Compound	Space group	System	Theory	Remark	Result
MgAg2SnS4	P-42m	-	PET-OMAD-S (machine-learned potential)	-	frequency of the lowest Γ-point optical mode (negative values denote imaginary frequencies) 34.63 cm-1
Ti3ZnC2 MAX phase	-	-	PBEsol	-	frequency of the lowest Γ-point optical mode (negative values denote imaginary frequencies) 49.40 cm-1; basal-plane resistivity due to electron-phonon scattering at 300 K 18.29 micro-ohm cm; phonon-limited resistivity along the c axis at 300 K 79.63 micro-ohm cm; electron-phonon coupling constant λ 0.271; electron mean free path at 300 K 7.795 nm
Rb2YGaBr6	R-3	-	PBEsol	-	frequency of the lowest Γ-point optical mode (negative values denote imaginary frequencies) 15.18 cm-1; average electronic part of the relative permittivity 3.650; long-wavelength refractive index n∞ averaged over polarisation directions 1.911; refractive index difference ne − no -0.035
In4Sb3Bi	P-43m	-	LDA+SOC	-	frequency of the lowest Γ-point optical mode (negative values denote imaginary frequencies) 30.55 cm-1
RbY2InS4	P-6m2	(11-20)-plane biaxial strain: +1%	r2SCAN	-	frequency of the lowest Γ-point optical mode (negative values denote imaginary frequencies) 32.39 cm-1; average electronic part of the relative permittivity 5.622; long-wavelength refractive index n∞ averaged over polarisation directions 2.371
YHf2N3	P-3m1	-2% uniaxial strain along [0001]	r2SCAN	-	frequency of the lowest Γ-point optical mode (negative values denote imaginary frequencies) 104.1 cm-1
Cu3Au-type VPt3	-	-	BEEF-vdW	-	frequency of the lowest Γ-point optical mode (negative values denote imaginary frequencies) 105.7 cm-1
NbAg3	P4/nmm	-	r2SCAN	-	frequency of the lowest Γ-point optical mode (negative values denote imaginary frequencies) 60.18 cm-1
YAuAl2	Cmcm	-	SevenNet-l3i5 (machine-learned potential)	-	frequency of the lowest Γ-point optical mode (negative values denote imaginary frequencies) 61.79 cm-1
Na2CdGeS4	I-4	-	r2SCAN	-	frequency of the lowest Γ-point optical mode (negative values denote imaginary frequencies) 71.61 cm-1; average electronic part of the relative permittivity 4.152; long-wavelength refractive index n∞ averaged over polarisation directions 2.038; refractive index difference ne − no 0.019
ordered YClI1.5Br0.5	P1	-	rVV10	-	frequency of the lowest Γ-point optical mode (negative values denote imaginary frequencies) 36.74 cm-1
Mg3GeSe4	I-42m	on the lattice of Mg3SnSe4	r2SCAN	-	frequency of the lowest Γ-point optical mode (negative values denote imaginary frequencies) 67.10 cm-1; average electronic part of the relative permittivity 5.461; long-wavelength refractive index n∞ averaged over polarisation directions 2.337; refractive index difference ne − no -0.066
W5Mo4	I4/mmm	P = 5 GPa	MACE-MPA-0 (machine-learned potential)	-	frequency of the lowest Γ-point optical mode (negative values denote imaginary frequencies) 118.4 cm-1
Co2PdPt5	I4/mmm	[001] axis strained uniaxially by -1.2%	r2SCAN	-	frequency of the lowest Γ-point optical mode (negative values denote imaginary frequencies) 65.54 cm-1
RbPBr6	C2/m	(001)-plane biaxial strain: +3%	r2SCAN	-	frequency of the lowest Γ-point optical mode (negative values denote imaginary frequencies) 24.10 cm-1
ordered Sn1.5Ge1.5Pb2	R3m	-	PET-OMat-S (machine-learned potential)	-	frequency of the lowest Γ-point optical mode (negative values denote imaginary frequencies) 12.69 cm-1
TaP2	P6/mmm	-	PET-MAD-S 1.6 (machine-learned potential)	doubtful: it relaxed to a cell whose proportions differ from the given one's by over 8%	frequency of the lowest Γ-point optical mode (negative values denote imaginary frequencies) -175.0 cm-1
Ti2N	P-3m1	+2.4% [11-20]/[1-100] shear strain	HSE03	-	frequency of the lowest Γ-point optical mode (negative values denote imaginary frequencies) 200.0 cm-1
CaAl2S4	R-3m	+4.5% [1-100]/[0001] shear strain	PBEsol+D3(BJ)	-	frequency of the lowest Γ-point optical mode (negative values denote imaginary frequencies) 38.67 cm-1
Al4N3P	P3m1	at 6 GPa	r2SCAN	-	frequency of the lowest Γ-point optical mode (negative values denote imaginary frequencies) 107.1 cm-1
MgTiRuIr	F-43m	(111)-plane biaxial strain: -2%	HSE06	-	frequency of the lowest Γ-point optical mode (negative values denote imaginary frequencies) 179.6 cm-1
FeB-type TiSi	-	-	LDA	-	frequency of the lowest Γ-point optical mode (negative values denote imaginary frequencies) 173.1 cm-1
AuAgZnIn	F-43m	-	HSE06	-	frequency of the lowest Γ-point optical mode (negative values denote imaginary frequencies) 77.29 cm-1
MgPt2In	I4/mmm	(001)-plane biaxial strain: +3%	r2SCAN	-	frequency of the lowest Γ-point optical mode (negative values denote imaginary frequencies) 71.37 cm-1